Calculated properties

| Crystal | Case | Functional | Surface energy σ [J m-2] |
|---|---|---|---|
| braggite (PdPt3S4) | (120) face | r2SCAN meta-GGA | 1.07 |